DFT results

According to HSE06, a substitutional Ge impurity at the Al site (Ge_{Al}) in Al4CuPd2 (space group P4/mmm, No. 123) (1 in 16) has an electronic density of states near the Fermi level (within about 0.4 eV) of 0.245 states/eV per atom.
According to PET-OMat-S (machine-learned potential), the (11-20) face of LaPdSi (space group P63/mmc, No. 194) (6.3 Å film) has a surface energy σ of 1.18 J/m2.
At the r2SCAN+SOC level, Al3Ga2PtSc3 (space group P-62m, No. 189) shows an electronic density of states near the Fermi level (within about 0.4 eV) of 0.253 states/eV per atom.
At the HSE06 level, the (100) face of AuI7Pb2 (space group P-1, No. 2) (4.3 Å film) shows a calculated minimum vertical band gap of 1.627 eV.
According to r²SCAN, the (100) face of LaSiZn3 (space group I4mm, No. 107) (4.2 Å film) has a surface energy σ of 1.25 J/m2.
At the SOGGA level, the (110) face of CuTi3 (space group P4/mmm, No. 123) (4.0 Å film) (remark: doubtful: it includes the strain energy of another functional's geometry) shows a surface energy σ of 1.99 J/m2.
At the HISS level, AlPSZn (space group R3m, No. 160) shows a calculated minimum vertical band gap of 3.558 eV and a mh* (harmonic average over directions) of 0.377 m0.
At the PET-OMat-S (machine-learned potential) level, PRu (space group C2/m, No. 12) shows an incompressibility of 203 GPa.
According to r²SCAN, Ru substituting for Ge in orthorhombic CuGeO3 (space group Pmma) (25% Ru) (remark: not the ground state; doubtful: the moment doesn't fit the electron count, so bands are partly filled on this k-mesh) has a M_tot per cell of 3.691 Bohr magnetons and a largest local spin magnetic moment μ_spin of 0.645 Bohr magnetons.
According to HSE06, a 2D sheet of Nb2PtS8Sn (space group Pm, No. 6) (1 layer) has a work function of 6.00 eV.
According to HSE06, a substitutional As impurity at the Sn site (As_{Sn}) (next to 3 Ge and 1 Si) in ordered Sn0.125Ge0.4375Si0.4375 (space group Pm, No. 6) (1 in 4) has a calculated electronic gap between occupied and empty levels of 0.000 eV.
According to r²SCAN, a substitutional Ge impurity at the Al site (Ge_{Al}) (site 1 of 4) in Al8LaMg3 (space group P3m1, No. 156) (4.17% Ge) has an atomic volume change ΔΩ/Ω0 of -0.065 %.
At the HSE06 level, the (110) face of La2MgY (space group P4mm, No. 99) (10.4 Å film) shows a work function of 2.99 eV.
According to PET-OMat-S (machine-learned potential), Au3TaSeS3 (space group R3m) has a heat of formation of -0.36 eV/atom.
According to rVV10, MoReS4 (space group Pm, No. 6) has an incompressibility of 55 GPa.
According to GGA-PBEsol, the (10-11) surface of AlB2-type TiB2 (space group P6/mmm) (6.1 Å film) has an electronic density of states near the Fermi level (within about 0.2 eV) of 0.353 states/eV per atom.
According to GGA-PBEsol, a (0001)-cut slab of OSc6Sn2 (about 10 Å thick (on the ordered crystal's own axes), with Y for the outermost Sc) has an electronic density of states near the Fermi level (within about 0.2 eV) of 1.302 states/eV per atom.
According to GGA-PBEsol, the (11-20) surface of CaZnSi (space group P63/mmc) (6.3 Å film) has a work function of 4.14 eV.
According to r²SCAN, C2RuU2 (space group I4/mmm, No. 139) has a magnetic moment per atom of 0.36 μB/atom.
According to GGA-PBEsol, a (100)-cut slab of AgF5K (about 13 Å thick (on the ordered crystal's own axes), with Br for the outermost F) has a work function of 7.29 eV.
At the TM level, a substitutional P impurity at the Hg site (P_{Hg}) in stannite Cu2GeHgS4 (space group I-42m, No. 121) (1 in 4) (remark: doubtful: the moment doesn't fit the electron count, so bands are partly filled on this k-mesh) shows a M_tot per cell of 0.897 Bohr magnetons and a largest local spin magnetic moment μ_spin of 0.246 Bohr magnetons.
According to rVV10, a 2D sheet of PtSe6Sn2 (space group P-31m, No. 162) (4 layers) has an ionization potential of 5.76 eV.
According to MACE-MPA-0 (machine-learned potential), Hf5ScRu4Ni2 (space group I4/mmm) has an incompressibility of 160 GPa.
According to SCAN, a substitutional P impurity at the N site (P_{N}) in pyrite-type GeN2 (1 in 16) (remark: doubtful: it includes the strain energy of another functional's geometry) has an energy of substitution of 2.29 eV.